DFT results

Calculations on Ti2Rh2Co2ZnAl in P-4m2, #115 with SevenNet-0 (machine-learned potential) yield a C44 of 60.14 GPa, a Poisson's ratio (Hill) of 0.421, a polycrystalline P-wave velocity of 5.295 km s⁻¹, a polycrystalline shear wave velocity of 1.955 km s⁻¹ and a Debye temperature from elastic constants of 277.4 K.

Calculations on B20 manganese monosilicide (external pressure of 10 GPa) with v2-sregTM yield a total magnetic moment per atom of 0.5 μB/atom. In experiments on MnSi (P213) at ambient pressure, the saturation moment per atom is 0.2 μB (below Curie temperature).

Calculations on Ba2SrTa2O8 in R-3m, #166 with G0W0+BSE yield a refractive index at 589 nm including excitonic effects of 1.944.

Calculations on PtAl4Sn in P4/mmm with BEEF-vdW yield an atomic volume of 20 Å^3/atom.